Computed values

When Ti2C (Fd-3m) (at 600 K) is calculated with r²SCAN, the median mean free path of heat-carrying phonons is 67 nm, the median group speed of heat-conducting phonon modes is 4.5 km/s and the median τ of heat-carrying phonons is 16 ps.
We ran r²SCAN on La2SiO5 (C2/c) (at 300 K) and found that its median mean free path of heat-carrying phonons is 11 nm, its median group speed of heat-conducting phonon modes is 2.2 km/s and its median τ of heat-carrying phonons is 4.7 ps.
We ran r2SCAN+rVV10 on Sr4SbNTe (Cmcm) (at 600 K) and found that its median mean free path of heat-carrying phonons is 11 nm, its median group speed of heat-conducting phonon modes is 2.1 km/s and its median τ of heat-carrying phonons is 4.9 ps.
When NiSO4 (Pmn21) (at 600 K) is calculated with r2SCAN+U, the median mean free path of heat-carrying phonons is 12 nm, the median group speed of heat-conducting phonon modes is 3.4 km/s and the median τ of heat-carrying phonons is 3.4 ps.